First-principles data

Crystal; Symmetry; System; Functional; Remark; Result
Hg3Ru9BC2; P-3m1, no. 164; -; AM05; -; net moment 0.00 μB/atom
PtCu3Al6; P3m1; neutral Cu vacancy (site 2 of 3), 30-atom cell, from the pure elements; optB88-vdW; doubtful: it includes the strain energy of another functional's geometry; defect formation energy 0.19 eV
ordered Si0.5Ge0.5O2; Cmmm, no. 65; Ga atom occupying a Ge lattice site, 1 out of 4; revTPSS; doubtful: it includes the strain energy of another functional's geometry; substitution energy 1.17 eV
Al11W2Ti3; P4mm, no. 99; -; GGA-PBE; -; density of states within about 0.4 eV of the Fermi level 0.404 states/eV per atom
(1 1 0)-oriented ordered Sn0.5Ge0.5 surface; F-43m, no. 216; 10.8-Å-thick slab passivated with hydrogen; MACE-MPA-0 (machine-learned potential); -; surface energy relative to the bulk and H2 molecules 0.376 J/m²
InAl2Y3N6; P31m, no. 157; O atom occupying a N lattice site (next to 1 In and 3 Y), doped with 8.33% oxygen; GGA-PBEsol; -; "theoretical widest gap near the Fermi level 0.876 eV; theoretical gap between filled and empty levels 0.000 eV"
Bi2P2Te2S; P2/m, no. 10; -; SevenNet-l3i5 (machine-learned potential); doubtful: it relaxed to a cell whose proportions differ from the given one's by over 8%; volume 28.9 Å³/atom
SnGeSi; P3m1; Al substituting for Ge (next to 3 Ge and 1 Sn), 1 in 8; LDA; doubtful: it includes the strain energy of another functional's geometry; substitution energy 0.16 eV